* NaLa(CO3)2 (Pmc21): r2SCAN shear modulus 21.1 GPa, Young's modulus 53.8 GPa
* Dy5S6 (C2/m): r2SCAN shear modulus 51 GPa, Young's modulus 126 GPa
* TbSc4S5 (R-3m): r2SCAN shear modulus 56 GPa, Young's modulus 144 GPa
* LuScNi3B6 (Amm2): r2SCAN shear modulus 149.7 GPa, Young's modulus 363 GPa
* potassium iodate (Pc): r2SCAN+rVV10 shear modulus 15.1 GPa, Young's modulus 39.1 GPa
* RbSbO3 (Fd-3m): r2SCAN shear modulus 81 GPa, Young's modulus 201 GPa
* SrSbS2Cl (Pnma): r2SCAN+rVV10 shear modulus 16.4 GPa, Young's modulus 42.7 GPa
* YMgSn (I4/mmm): r2SCAN shear modulus 42 GPa, Young's modulus 103 GPa
* Mn4AlB4 (Immm): r2SCAN shear modulus 152.7 GPa, Young's modulus 345 GPa
* LiLaF4 (I41/a): r2SCAN shear modulus 26 GPa, Young's modulus 69 GPa
* Pb2CoTaO6 (Fm-3m): r2SCAN+U shear modulus 106 GPa, Young's modulus 269 GPa
* CsTaB2O6 (P-62m): r2SCAN shear modulus 34 GPa, Young's modulus 94 GPa
* Zn2Mo3O8 (P63mc): r2SCAN+U shear modulus 75 GPa, Young's modulus 199 GPa
* Mo4Ni3Al5B4 (Pmmm): r2SCAN shear modulus 120 GPa, Young's modulus 304 GPa
* CsNaO (Pnma): r2SCAN+rVV10 shear modulus 9.9 GPa, Young's modulus 23.5 GPa
* Nb12AlSiSb2 (Fm-3): PBEsol shear modulus 71 GPa, Young's modulus 189 GPa
* ScHfAl3C4 (P63mc): r2SCAN shear modulus 153.1 GPa, Young's modulus 362 GPa
* Co2Ni3B4 (Immm): r2SCAN shear modulus 117.3 GPa, Young's modulus 303 GPa
* sodium tellurite (Cc): r2SCAN shear modulus 21.8 GPa, Young's modulus 54.9 GPa
* CsSiPTe (C2): r2SCAN+rVV10 shear modulus 8.2 GPa, Young's modulus 21 GPa
* rhombohedral BTO: r2SCAN+rVV10 shear modulus 55 GPa, Young's modulus 143 GPa; vs experiment: BaTiO3 (P4mm): shear modulus 37 GPa (298 K), Young's modulus 110 GPa (298 K, poled ceramic)
* magnesium nitride chloride (I-42d): r2SCAN shear modulus 27.3 GPa, Young's modulus 71.5 GPa
* CaIn2N2 (P63/mmc): r2SCAN shear modulus 69 GPa, Young's modulus 170 GPa
* Sn5SiO4(PO4)2 (Cc): r2SCAN+rVV10 shear modulus 18.8 GPa, Young's modulus 43 GPa